Simulation summary

Task: estimate the Boltzmann transport at a constant relaxation time (r2SCAN's bands fitted to HSE06's, with spin-orbit coupling) result for As₂S₃ in P3̄m1 (temperature: 600, bands: hse06, doping: 21).
Answer: Seebeck coefficient with 10²¹ holes per cm³ at 600 K from the bands alone 149 μV/K, conductivity mass with 10²¹ holes per cm³ at 600 K 0.83 mₑ, complexity factor with 10²¹ holes per cm³ at 600 K 6.9, peak power factor with holes at 600 K for 10 fs 75.8 μW/(cm K²), peak power factor with holes at 600 K for 10 fs along the best axis 94.1 μW/(cm K²) and ratio of the best axis's peak power factor with holes at 600 K to the worst axis's at that doping 2.4

Q: What does Boltzmann transport at a constant relaxation time (r2SCAN's bands fitted to HSE06's, with spin-orbit coupling) give for Cu2Sc2O2SeS in P4mm (temperature: 600, bands: hse06, doping: 21)?
A: The Seebeck coefficient with 10²¹ holes per cm³ at 600 K from the bands alone is 155 μV/K, the conductivity mass with 10²¹ holes per cm³ at 600 K is 0.94 mₑ, the complexity factor with 10²¹ holes per cm³ at 600 K is 6.3, the peak power factor with holes at 600 K for 10 fs is 72.2 μW/(cm K²), the peak power factor with holes at 600 K for 10 fs along the best axis is 109.2 μW/(cm K²) and the ratio of the best axis's peak power factor with holes at 600 K to the worst axis's at that doping is 67.3.

Q: What does Boltzmann transport at a constant relaxation time (r2SCAN's bands fitted to HSE06's, with spin-orbit coupling) give for CsRbCa2H6 in Fm-3m (temperature: 600, bands: hse06, doping: 21)?
A: The Seebeck coefficient with 10²¹ holes per cm³ at 600 K from the bands alone is 186 μV/K, the conductivity mass with 10²¹ holes per cm³ at 600 K is 2.33 mₑ, the complexity factor with 10²¹ holes per cm³ at 600 K is 2.5, the peak power factor with holes at 600 K for 10 fs is 42.0 μW/(cm K²), the peak power factor with holes at 600 K for 10 fs along the best axis is 42.0 μW/(cm K²) and the ratio of the best axis's peak power factor with holes at 600 K to the worst axis's at that doping is 1.0.

Task: estimate the a constant relaxation time in r2SCAN with spin-orbit coupling result for Cu₂CdSiS₄ in I4̄2m (temperature: 600, doping: 21).
Answer: Seebeck coefficient with 10²¹ holes per cm³ at 600 K from the bands alone 202 μV/K